Simulation summary

atomic C adlayer on Si/Ti-terminated Ti5Si3(0001), supercell area of 1.44 nm² | RPBE//rev-vdW-DF2 (remark: not checked against measurements; its magnetic state may differ from rev-vdW-DF2's) | mean formation energy per adsorbate (2.1 per nm², against CH4(g) and H2(g)) -0.79 eV
an adlayer of SiF on Si-terminated NbSi2(10-12), 1.53 nm² cell | optB88-vdW//rev-vdW-DF2 (remark: not checked against measurements) | mean formation energy per adsorbate (0.7 per nm², against HF(g), SiH4(g) and H2(g)) -1.78 eV | mean formation energy per adsorbate (2.0 per nm², against HF(g), SiH4(g) and H2(g)) -1.81 eV | mean formation energy per adsorbate (3.9 per nm², against HF(g), SiH4(g) and H2(g)) -1.76 eV | mean formation energy per adsorbate (7.8 per nm², against HF(g), SiH4(g) and H2(g)) -1.54 eV | mean formation energy per adsorbate (9.8 per nm², against HF(g), SiH4(g) and H2(g)) -1.37 eV
acac adlayer on Al/Sc-terminated Al3Sc(111), 1.16 nm² cell, acac: acetylacetonate | r2SCAN+rVV10//rev-vdW-DF2 (remark: not checked against measurements; at best metastable in rev-vdW-DF2; a forced packing, past saturation) | mean formation energy per adsorbate (5.2 per nm², against CH4(g), H2O(g) and H2(g)) 5.32 eV
adsorbed CHC on the Ru/Si-terminated (110) surface of CsCl-type RuSi, supercell area of 0.97 nm² | r2SCAN+rVV10//rev-vdW-DF2 (remark: not checked against measurements; the surface itself rearranges) | mean formation energy per adsorbate (11.3 per nm², against CH4(g) and H2(g)) 4.62 eV
atomic I adsorbed on Ni-terminated δ-Ni2Si(100) (axes b < a < c), supercell area of 1.05 nm² | rev-vdW-DF2 (remark: not checked against measurements) | mean formation energy per adsorbate (1.0 per nm², against I2(g)) -2.00 eV | mean formation energy per adsorbate (1.9 per nm², against I2(g)) -1.98 eV | mean formation energy per adsorbate (2.9 per nm², against I2(g)) -1.83 eV | mean formation energy per adsorbate (3.8 per nm², against I2(g)) -1.73 eV | mean formation energy per adsorbate (4.8 per nm², against I2(g)) -1.66 eV | mean formation energy per adsorbate (5.7 per nm², against I2(g)) -1.55 eV
C2H5-covered Al/Ir-terminated IrAl(110), supercell area of 1.02 nm² | rev-vdW-DF2 (remark: not checked against measurements) | mean formation energy per adsorbate (6.8 per nm², against CH4(g) and H2(g)) 1.25 eV | mean formation energy per adsorbate (7.8 per nm², against CH4(g) and H2(g)) 1.42 eV | mean formation energy per adsorbate (8.8 per nm², against CH4(g) and H2(g)) 1.73 eV
C2H5-covered Co(0001), supercell area of 0.85 nm² | r2SCAN+rVV10//rev-vdW-DF2 (remark: not checked against measurements; a forced packing, past saturation; its magnetic state may differ from rev-vdW-DF2's) | mean formation energy per adsorbate (10.6 per nm², against CH4(g) and H2(g)) 2.25 eV
adlayer of acac on Al-terminated RuAl(100), 1.61 nm² cell, acac: acetylacetonate | r2SCAN+rVV10//rev-vdW-DF2 (remark: not checked against measurements; a forced packing, past saturation) | mean formation energy per adsorbate (5.6 per nm², against CH4(g), H2O(g) and H2(g)) 5.12 eV
CH-covered Hf/N-terminated HfN(100), supercell area of 1.03 nm² | RPBE//rev-vdW-DF2 (remark: not checked against measurements; lies above a mixture of thinner and denser layers in rev-vdW-DF2; the program warned about an electronic state) | mean formation energy per adsorbate (3.9 per nm², against CH4(g) and H2(g)) 2.45 eV
N/CoSi2(111) adlayer system with atomic N on the Si termination, supercell area of 1.12 nm² | RPBE//rev-vdW-DF2 (remark: not checked against measurements) | mean formation energy per adsorbate (0.9 per nm², against N2(g)) 0.96 eV
an adlayer of CN on Si-terminated TiSi(210) (axes b < c < a), 0.97 nm² cell | RPBE//rev-vdW-DF2 (remark: not checked against measurements; at best metastable in rev-vdW-DF2; a forced packing, past saturation) | mean formation energy per adsorbate (13.3 per nm², against CH4(g), NH3(g) and H2(g)) 4.00 eV
adlayer of acac on Si-terminated PtSi(011) (axes b < a < c), 1.58 nm² cell, acac: acetylacetonate | rev-vdW-DF2 (remark: not checked against measurements; lies above a mixture of thinner and denser layers in rev-vdW-DF2) | mean formation energy per adsorbate (3.2 per nm², against CH4(g), H2O(g) and H2(g)) 3.74 eV
an adlayer of atomic F on Mo/N-terminated β-Mo2N(001), 1.08 nm² cell | r2SCAN+rVV10//rev-vdW-DF2 (remark: not checked against measurements; the surface itself rearranges; at best metastable in rev-vdW-DF2; may be far too high, as forms that rebuild the surface were set aside) | mean formation energy per adsorbate (20.4 per nm², against F2(g)) -3.34 eV
OH(ads) layer on hex-MoSi2(10-11) (Si-term.), supercell area of 1.07 nm² | RPBE//rev-vdW-DF2 (remark: not checked against measurements; the surface itself rearranges) | mean formation energy per adsorbate (3.7 per nm², against H2O(g) and H2(g)) -0.72 eV | mean formation energy per adsorbate (7.5 per nm², against H2O(g) and H2(g)) -0.67 eV | mean formation energy per adsorbate (11.2 per nm², against H2O(g) and H2(g)) -0.63 eV | mean formation energy per adsorbate (13.1 per nm², against H2O(g) and H2(g)) -0.58 eV | mean formation energy per adsorbate (15.0 per nm², against H2O(g) and H2(g)) -0.52 eV
layer of SiH3 adsorbed on the silicon/titanium-terminated (131) face of TiSi2 in the C54 structure (indexed with a < b < c), supercell area of 1.11 nm² | optB88-vdW//rev-vdW-DF2 (remark: not checked against measurements; at best metastable in rev-vdW-DF2) | mean formation energy per adsorbate (7.2 per nm², against SiH4(g) and H2(g)) -0.54 eV
adlayer of SiH on the Si-terminated (110) surface of Mo3Si, supercell area of 1.35 nm² | r2SCAN+rVV10//rev-vdW-DF2 (remark: not checked against measurements) | mean formation energy per adsorbate (0.7 per nm², against SiH4(g) and H2(g)) -0.70 eV | mean formation energy per adsorbate (3.0 per nm², against SiH4(g) and H2(g)) -0.84 eV | mean formation energy per adsorbate (5.9 per nm², against SiH4(g) and H2(g)) -0.69 eV | mean formation energy per adsorbate (8.9 per nm², against SiH4(g) and H2(g)) -0.50 eV | mean formation energy per adsorbate (11.8 per nm², against SiH4(g) and H2(g)) -0.40 eV | mean formation energy per adsorbate (13.3 per nm², against SiH4(g) and H2(g)) -0.29 eV
N-covered tetragonal WSi2(112) surface with Si termination (atomic N adlayer), supercell area of 1.24 nm² | optB88-vdW//rev-vdW-DF2 (remark: not checked against measurements; the surface itself rearranges) | mean formation energy per adsorbate (4.8 per nm², against N2(g)) -0.99 eV | mean formation energy per adsorbate (7.2 per nm², against N2(g)) -0.96 eV | mean formation energy per adsorbate (9.6 per nm², against N2(g)) -0.87 eV
CH3O-covered Ni/Si-terminated NiSi(111), supercell area of 1.16 nm² | optB88-vdW//rev-vdW-DF2 (remark: not checked against measurements) | mean formation energy per adsorbate (0.9 per nm², against CH4(g), H2O(g) and H2(g)) -0.48 eV | mean formation energy per adsorbate (2.6 per nm², against CH4(g), H2O(g) and H2(g)) -0.48 eV | mean formation energy per adsorbate (4.3 per nm², against CH4(g), H2O(g) and H2(g)) -0.32 eV | mean formation energy per adsorbate (5.2 per nm², against CH4(g), H2O(g) and H2(g)) -0.30 eV | mean formation energy per adsorbate (7.8 per nm², against CH4(g), H2O(g) and H2(g)) -0.08 eV
an adlayer of atomic Al on Al/Ni-terminated NiAl(110), 0.94 nm² cell | rev-vdW-DF2 (remark: not checked against measurements) | mean formation energy per adsorbate (1.1 per nm², against Al(s)) 0.18 eV | mean formation energy per adsorbate (12.8 per nm², against Al(s)) -0.30 eV
adsorbed SiH layer on the Si-terminated (210) surface of HfSi (lattice constants b < c < a), supercell area of 1.07 nm² | rev-vdW-DF2 (remark: not checked against measurements) | mean formation energy per adsorbate (0.9 per nm², against SiH4(g) and H2(g)) -0.22 eV | mean formation energy per adsorbate (3.7 per nm², against SiH4(g) and H2(g)) -0.47 eV | mean formation energy per adsorbate (7.5 per nm², against SiH4(g) and H2(g)) -0.46 eV | mean formation energy per adsorbate (9.4 per nm², against SiH4(g) and H2(g)) -0.44 eV | mean formation energy per adsorbate (11.2 per nm², against SiH4(g) and H2(g)) -0.40 eV | mean formation energy per adsorbate (13.1 per nm², against SiH4(g) and H2(g)) -0.33 eV
atomic oxygen overlayer on the rhodium (111) surface, supercell area of 1.01 nm² | r2SCAN+rVV10//rev-vdW-DF2 (remark: the slab's lower magnetic state isn't used) | mean formation energy per adsorbate (13.9 per nm², against O2(g)) -1.67 eV | mean formation energy per adsorbate (15.9 per nm², against O2(g)) -1.56 eV
C2H5-covered Ni(111), supercell area of 0.85 nm² | rev-vdW-DF2 (remark: not checked against measurements) | mean formation energy per adsorbate (1.2 per nm², against CH4(g) and H2(g)) 1.07 eV | mean formation energy per adsorbate (2.4 per nm², against CH4(g) and H2(g)) 1.09 eV | mean formation energy per adsorbate (3.5 per nm², against CH4(g) and H2(g)) 1.11 eV | mean formation energy per adsorbate (4.7 per nm², against CH4(g) and H2(g)) 1.13 eV | mean formation energy per adsorbate (5.9 per nm², against CH4(g) and H2(g)) 1.27 eV | mean formation energy per adsorbate (7.1 per nm², against CH4(g) and H2(g)) 1.38 eV
an adlayer of Cp on Ir(111), 1.61 nm² cell | RPBE//rev-vdW-DF2 (remark: not checked against measurements) | mean formation energy per adsorbate (4.3 per nm², against CH4(g) and H2(g)) 7.13 eV
adlayer of atomic N on Al-terminated D023-ZrAl3(110), supercell area of 1.47 nm² | RPBE//rev-vdW-DF2 (remark: not checked against measurements; the surface itself rearranges; may be far too high, as forms that rebuild the surface were set aside) | mean formation energy per adsorbate (8.2 per nm², against N2(g)) -0.77 eV | mean formation energy per adsorbate (10.2 per nm², against N2(g)) -0.77 eV